DFT results

* MoH2Cp2 adsorbed on Mo(111): r²SCAN+rVV10//rev-vdW-DF2 (remark: the same calculation in rev-vdW-DF2 missed its lab check on binding energies; some starts fell apart, so it may be short-lived) Gibbs adsorption energy within the harmonic approximation at 200 °C and 10 Pa -2.90 eV, Gibbs adsorption energy within the harmonic approximation at 300 °C and 10 Pa -2.61 eV, Gibbs adsorption energy within the harmonic approximation at 400 °C and 10 Pa -2.33 eV